{"compound": "RuCpEt(CO)2 adsorbed on bare β-Mo2N(001)", "system": "coverage 0.69 per nm², intact", "method": "r2SCAN+rVV10", "remark": "partly dissociated, with a bond stretched by over 18%; the surface is metastable, as it has a lower form", "largest Δd(C-O) on adsorption [Å]": 0.177, "largest Δd(C-H) on adsorption [Å]": 0.072}
{"compound": "ordered Hf₀.₅Zr₀.₅O₂", "space_group": "Pc", "system": "Ga-Si pair (Ga_Hf–Si_Hf), polar orthorhombic phase, Hf and Zr in alternate (001) planes, charge 0, spin 1/2, about C1 symmetry, nucleus: O with 1 Si at 1.74 Å and 1 Zr at 2.39 Å, with the most spin", "method": "PBEsol on HSE06 geometries", "remark": "a lower, rearranged state exists", "a_iso(¹⁷O) [MHz]": -28.9, "A_dip(¹⁷O) (A∥ = A_iso + 2A_dip) [MHz]": -92.9, "¹⁷O quadrupole coupling constant [MHz]": -8.44, "site spin magnetisation (Voronoi-cell integration) [electrons]": 0.600}
{"compound": "amorphous In-Ga-Zn oxide (In:Ga:Zn = 2:1:3)", "system": "O atom (bonded to 3 In and 1 Zn; 3.36 Å from the defect) at an O vacancy (charge 0; the missing O was bonded to 2 In and 2 Zn; nearest metals In at 1.3 Å, Zn at 2.1 Å, In at 2.4 Å, Zn at 3.1 Å and Zn at 3.1 Å)", "method": "HSE06 on r2SCAN geometries", "remark": "such values missed their lab check; a learned potential made the glass", "¹⁷O QCC (C_Q) [MHz]": 2.45}
{"compound": "monoclinic (P21/c) Hf0.5Zr0.5O2 with Sn on 6.25% of the cation sites", "system": "clamped to the polar phase's (001) plane at -2% biaxial strain, in its own lowest orientation, one quasi-random Hf15Zr15Sn2O64 cell", "method": "DFT (LDA)", "remark": "not checked against measurements", "energy relative to the polar orthorhombic Pca2_1 film [meV per formula unit]": -30.7}
{"compound": "gaseous InMe(NH3)", "system": "name: ammine(methyl)indium", "method": "binary-encounter-Bethe (BEB) theory on G0W0 levels//ωB97X-D3(BJ)", "remark": "not checked against measurements", "total electron ionization cross section at 8 eV [Å²]": 0.471, "total electron ionization cross section at 10 eV [Å²]": 1.24, "total electron ionization cross section at 12 eV [Å²]": 2.06, "total electron ionization cross section at 15 eV [Å²]": 3.62, "total electron ionization cross section at 20 eV [Å²]": 5.98, "total electron ionization cross section at 30 eV [Å²]": 9.27}
{"compound": "bare GaN(10-10)", "system": "surface Ga atom (bonded to 3 N, and to C of the adsorbate; 0.1 Å above the adsorbate-free surface's top heavy atom; one of 2 alike) beside intact adsorbed hexafluorobutadiene, coverage 1.01 per nm²", "method": "HSE06 ΔSCF on r2SCAN+rVV10 geometries", "remark": "its lab check passed, but had no case like this; its calibration, in a metal, may not carry over", "EB(Ga 2p3/2) (adsorbate-free surface E_vac = 0, calibrated to one experimental line) [eV]": 1121.85}
{"compound": "F-43m phase of AlP with Mg-for-Al substitution at 6.25% of the Al positions (doping level 1.5×10²¹ cm⁻³)", "system": "periodic array of neutral dopants, at the undoped r2SCAN lattice, no spin-orbit coupling", "method": "TASK on r2SCAN geometries", "remark": "not checked against measurements", "valence band maximum relative to the Fermi level [eV]": 0.165, "Fermi level position below the conduction band minimum [eV]": 2.629}
{"compound": "aqueous Si–O hydrolysis (cluster: Si(OSiH₃)F₂-OSiH₃, model for: SiO₂, reagent: H2O, assisting species: H₃PO₄)", "system": "3 further explicit waters, etchant at 1 mol/L, associative path", "method": "B3LYP-D4/C-PCM", "remark": "this method missed its lab check", "Gibbs free energy rise ΔG (25 °C, between the two barrier-defining points of ωB97M-V) [kJ mol⁻¹]": 58.5}
{"compound": "α-quartz silicon dioxide", "system": "F-S pair (F_O–S_O), net spin 1 μB at charge 0 and 0 μB at charge -1, in a metastable form at charge -1", "method": "DFT-HSE06", "remark": "one charge is never the lowest (negative U); one vibration describes it poorly; such barriers missed their lab check, and real ones can be far lower", "classical barrier to electron trapping by the defect in charge state 0, from configuration-coordinate curves [eV]": 0.09, "Eb (Marcus), electron capture, q = 0 [eV]": 0.00, "Marcus-theory energy barrier to hole capture, initial charge -1 [eV]": 1.39}
{"compound": "product complex of the gas-phase protolysis TaH3Cp2 + PH3 → TaH3(PH2)Cp + CpH", "system": "singlet", "method": "ωB97X-D3(BJ)", "tantalum–carbon distance for the bond that the reaction cleaves [Å]": 2.75, "Mayer bond order (MBO) of the Ta–C bond cleaved during the reaction": 0.46, "hydrogen–phosphorus distance for the bond that the reaction cleaves [Å]": 3.40, "Mayer bond order (MBO) of the H–P bond cleaved during the reaction": 0.00, "tantalum–phosphorus distance for the bond that the reaction forms [Å]": 2.34, "Mayer bond order of the new Ta–P bond made by the reaction": 1.53}
{"compound": "*CH₃CH(CH₃)NCCH₃ → *CH₃CH(CH₂)NCCH₃ + *H on the Co/Si-terminated CoSi₂(110) facet", "method": "RPBE//rev-vdW-DF2", "forward barrier Ea,fwd, referenced to the adsorbed reactant [eV]": 1.01}
{"compound": "cubic BN (F-43m) with Be on 3.12% of the B sites (2.7×10²¹ cm⁻³)", "system": "periodic array of neutral dopants, at the undoped r2SCAN lattice", "method": "DFT-r2SCAN", "remark": "not checked against measurements", "(E_VBM − EF)_SOC − (E_VBM − EF)_noSOC for the rigid-band pristine host with the same number of holes [eV]": 0.007}
{"compound": "(100) LiF surface", "system": "ligand transfer F* + SiCl(CH3)3 → Cl* + SiF(CH3)3, which hands Cl to a top Li atom (originally bonded to 5 F), 1.18 nm² cell", "method": "r2SCAN+rVV10", "remark": "this method missed its lab check on barriers; the product has a lower form", "largest cumulative energy rise from any state to a later one on the reaction and desorption pathway [eV]": 1.95}
{"compound": "tantalum mononitride (TaN)", "space_group": "P-6m2", "system": "vacancy-assisted Li migration, on Ta's site, paired with a vacancy of Ta, rich limits set by the pure elements or spontaneous vacancies, ignoring other compounds", "method": "RPBE on r2SCAN geometries", "remark": "the same calculation in r2SCAN missed its lab check; a structure wasn't relaxed in its final electronic state; diffusion in real samples may be far faster", "activation energy of diffusion with equilibrium vacancies, Ta-rich [eV]": 4.96, "activation energy of diffusion with equilibrium vacancies, N-rich [eV]": 3.07}
{"compound": "second transition state in the aqueous cleavage of the Si-Si bond of SiF3-Si(SiH3)2GeH3 (a cluster model of SiGe) by HF2⁻", "system": "3 further explicit waters, etchant at 1 mol/L, associative path; at this point: Si-F forms and H transfer", "method": "ωB97M-V/SMD//B3LYP-D4", "Wiberg bond index (WBI) for the Si-Si bond to the departing group": 0.82, "IAO charge on the central Si atom [e]": 1.72, "charge of the departing Si atom in the intrinsic atomic orbital basis [e]": -0.20, "Wiberg index for the partially formed Si-F bond": 0.14}
{"compound": "Ni(CH₂CHCH₂)₂* → Ni(CH₂CHCH₂)(CH₂CHCH)* + H* on Cl-precovered Ni/Si-terminated NiSi(111) (5.2 Cl/nm²)", "system": "1.16 nm² cell", "method": "harmonic transition-state theory on optB88-vdW//rev-vdW-DF2", "remark": "the same calculation in rev-vdW-DF2 missed its lab check on clean surfaces' barriers; the layer rearranges into a higher form than its reference, and a lower one may exist; the barrier may be too high, as the path starts above the reactants' lowest state; the search may have missed a lower arrangement of the layer; may be too fast, as any rise to the separated fragments isn't counted", "decadic logarithm of the forward rate coefficient in s⁻¹ at 200 °C": 0.3, "decadic logarithm of the forward rate coefficient in s⁻¹ at 300 °C": 2.4, "decadic logarithm of the forward rate coefficient in s⁻¹ at 400 °C": 3.9}
{"compound": "bare C54-phase TiSi₂(001)", "system": "surface Si atom (bonded to H, Si and 4 Ti; level with the adsorbate-free surface's top heavy atom) beside reacted H2Se (split into HSe (on Si and Ti) and H (on Si and Ti)), coverage 0.64 per nm²", "method": "r2SCAN on r2SCAN+rVV10 geometries", "remark": "the thin slab distorts; the surface is metastable, as it has a lower form; other products may be lower", "ground-state q_Bader(Si) [e]": 0.01, "Bader charge of Si with the core hole (hole charge included) [e]": -0.62}
{"compound": "α-Al2O3", "space_group": "R-3c", "system": "Mg on Al's site next to Zn on Al's site, in its lowest form at each charge", "method": "DFT-HSE06", "remark": "the supercell may bias an open shell's anisotropy; not checked against measurements", "formation energy relative to the unstrained crystal at -1.5% hydrostatic volume strain, charge +1, Fermi energy at the valence band edge [meV]": 246, "formation energy relative to the unstrained crystal at +1.5% hydrostatic volume strain, charge +1, Fermi energy at the valence band edge [meV]": -248, "formation energy at -2% (001) biaxial strain relative to the unstrained crystal, charge state +1, Fermi level at the valence band maximum [meV]": 587, "formation energy at +2% (001) biaxial strain relative to the unstrained crystal, charge state +1, Fermi level at the valence band maximum [meV]": -470, "E_form(ε = -1%) − E_form(ε = 0), uniaxial σ ∥ [100], q = +1, EF = EV, lowest-energy orientation [meV]": 94, "E_form(ε = +1%) − E_form(ε = 0), uniaxial σ ∥ [100], q = +1, EF = EV, lowest-energy orientation [meV]": -95}
{"compound": "bare Co(0001)", "system": "Ta atom (in Cl4Ta; bonded to 4 Cl, and to 2 Co of the surface) of the adsorbed product of the step TaCl5 → TaCl4* + Cl*, coverage 1.19 per nm²", "method": "PBEsol ΔSCF on r2SCAN+rVV10 geometries", "remark": "not checked against measurements; the product may have lower forms; about the mean of a spin-split line; less sure for a transition metal in a compound", "work-function-corrected Ta 4f7/2 binding energy shift vs. Ta with 5 bonded Cl neighbours in TaCl₅ vapour (Φ of the adsorbate-free surface added) [eV]": -4.26}
{"compound": "bilayer of GaSe-type Ga2SeTe (Te-Ga-Ga-Se from the bottom) on SnSe2 in AbC BaaB stacking", "system": "sites lettered from the bottom, anions in capitals, strained to a common lattice", "method": "r2SCAN+rVV10", "remark": "not checked against measurements; rough, as the gap is nearly or fully closed", "vacuum-aligned VBM at Γ (upper-side vacuum) [eV]": -5.505, "layer-resolved VBM weight (layer 1, numbered bottom to top) [%]": 0.00, "layer-resolved VBM weight (layer 2, numbered bottom to top) [%]": 100, "E_CBM(M) − E_vac (top side) [eV]": -5.489, "share of the CBM partial charge density in layer 1 from the bottom [%]": 98, "share of the CBM partial charge density in layer 2 from the bottom [%]": 2}
{"compound": "a-In-Zn-O (cation ratio In:Zn = 1:5)", "system": "O atom (bonded to 1 In and 3 Zn; 2.98 Å from the defect) at an O vacancy holding two H (charge +2; as one H on metal and a hydroxyl; the missing O was bonded to 2 In and 2 Zn; nearest metals Zn at 1.9 Å, Zn at 1.9 Å, In at 2.6 Å, In at 2.9 Å and Zn at 3.3 Å)", "method": "DFT-r2SCAN", "remark": "such values missed their lab check; a learned potential made the glass", "¹⁷O QCC (C_Q) [MHz]": -3.71, "asymmetry parameter η of the electric field gradient tensor": 0.33}
{"compound": "in-plane Zn diffusion along the coincidence interface between Cu(111) and Si-terminated 3C-SiC(111)", "system": "matched at 13:9 surface cells, rotated by 13.9°, SiC strained by -1.4% and -1.4%", "method": "RPBE", "remark": "the same calculation in r2SCAN missed its lab check; an idealized interface", "activation energy Q for diffusion parallel to [-101], incl. any defect formation [eV]": 1.38, "activation energy Q for diffusion parallel to [1-21], incl. any defect formation [eV]": 1.38, "activation energy difference relative to bulk diffusion, along the easiest direction [eV]": -0.26, "Qgb − Qv + E_seg (minimum over directions, E_seg < 0 for segregation) [eV]": -0.29}
{"compound": "ferroelectric o-phase (Pca21) HfO₂ (001) layer between two grounded W (110) contacts", "system": "8 cation planes thick, bcc W strained to fit the film, abrupt single-domain model, polarization counted from cubic fluorite, with 1/2 O added and 1/2 H added for each outermost cation at its top interface, polarized away from the top interface", "method": "LDA on r2SCAN+rVV10 geometries", "remark": "not checked against measurements; includes any change in the interface's reconstruction", "stoichiometric-to-hydroxylated interface energy change, referenced to O₂ and H₂ at 0 K, uncorrected [eV per OH added]": -5.03}
{"compound": "amorphous Ga-Zn oxide (Ga:Zn = 1:5)", "system": "O atom (bonded to 4 Zn; 3.15 Å from the defect) at interstitial H (charge +1; as a hydroxyl; nearest metals Zn at 2.6 Å, Zn at 2.6 Å, Zn at 2.7 Å, Zn at 3.1 Å and Ga at 3.4 Å)", "method": "LAK on r2SCAN geometries", "remark": "such values missed their lab check; a learned potential made the glass; includes a lasting rearrangement of the glass; the sign means little, as η is near 1", "¹⁷O QCC (C_Q) [MHz]": 1.69}
{"compound": "wurtzite AlN alloyed with Be and Hf at 8.33% and 8.33% of the cation sites, respectively", "system": "stress-free, one quasi-random Al40Be4Hf4N48 cell, lowest unconstrained path found for polarization reversal in 48 formula units", "method": "HSE06 on r2SCAN+rVV10 geometries", "theoretical Eg (at the transition state) [eV]": 3.3}
{"compound": "gas-phase proton-transfer reaction GeH₄ + PH₃ → GeH₃PH₂ + H₂", "method": "transition-state theory with Eckart tunneling on r2SCAN-D4//ωB97X-D3(BJ)", "remark": "the same calculation in ωB97M-V missed its lab check on rates", "decadic logarithm of the reaction rate constant in cm³ per molecule per second at 100 °C in the high-pressure limit": -42.9, "decadic logarithm of the reaction rate constant in cm³ per molecule per second at 200 °C in the high-pressure limit": -36.7, "decadic logarithm of the reaction rate constant in cm³ per molecule per second at 300 °C in the high-pressure limit": -32.4, "decadic logarithm of the reaction rate constant in cm³ per molecule per second at 400 °C in the high-pressure limit": -29.3}
{"compound": "bare NiAl(110)", "system": "ordered monolayer of the phosphonic acid C10H6F17O3P (R-PO(OH)2 → RPO3* + H2, R = 1H,1H,2H,2H-perfluorodecyl), 2.89 molecules per nm², 1 per cell", "method": "rev-vdW-DF2", "remark": "this kind of calculation missed its lab check", "monolayer height, measured from the uncoated surface's highest atom to the molecules' highest atom with H omitted [Å]": 12.9}
{"compound": "Al₇BN₈", "space_group": "Cm", "system": "Si substituting for N (Si_N), an ordered alloy, on the 2a site with 1 B + 3 Al neighbours at a mean 1.83 Å, in the growth that favours it most, with chemical potentials relative to the elements of 0 eV for Si and -2.69 eV for N", "method": "r2SCAN with HSE06 band edges", "remark": "the host itself is unstable; the chemical potentials are unsure; an unsure finite-size correction; not checked against measurements", "formation energy at the VBM for charge state +4 [eV]": -4.25, "formation energy at the VBM for charge state +3 [eV]": -2.03, "ΔHf (EF = E_VBM + Eg/2) [eV]": 5.60}
{"compound": "monoclinic hafnium dioxide", "space_group": "P2₁/c", "system": "Si substituting for Hf (Si_Hf), neutral, Si relaxed off the site", "method": "PBEsol (partly with r2SCAN force constants) + T-matrix", "remark": "not checked against measurements; the host's anharmonic force constants fit less well than usual; rough, as an atom is too loosely held to be harmonic", "lowest resonance frequency of phonon scattering from scattering phase shifts, sharp and broad resonances alike [THz]": 0.82}
{"compound": "homogeneous gas reaction GaF₃ + SiCl₃ → GaF₂ + SiCl₃F (abstraction route)", "method": "transition-state theory with Eckart tunneling on ωB97M-V//ωB97X-D3(BJ)", "remark": "overstated, as the saddle lies below the reactants", "high-pressure-limit log₁₀(reaction efficiency per collision) at 100 °C": -1.7, "high-pressure-limit log₁₀(reaction efficiency per collision) at 200 °C": -2.4, "high-pressure-limit log₁₀(reaction efficiency per collision) at 300 °C": -2.9, "high-pressure-limit log₁₀(reaction efficiency per collision) at 400 °C": -3.3}
{"compound": "polar Pca2₁ Hf₀.₇₅Zr₀.₂₅O₂ containing Ca on 3.12% of cation sites together with compensating O-site vacancies on 1.56% of O sites", "system": "stress-free, one quasi-random Hf23Zr8CaO63 cell", "method": "r2SCAN+rVV10", "remark": "not checked against measurements", "unit-cell dimension a [Å]": 5.244, "b lattice parameter [Å]": 5.033, "c-axis lattice parameter [Å]": 5.073}
{"compound": "rhombohedral LaAlO3", "space_group": "R-3c", "system": "interstitial Zn", "method": "DFT-r2SCAN", "distance between Zn and its nearest neighbor O in the +2 charge state [Å]": 1.91, "distance between Zn and its nearest neighbor O in the +1 charge state [Å]": 1.96, "distance between Zn and its nearest neighbor O in the -1 charge state [Å]": 2.12}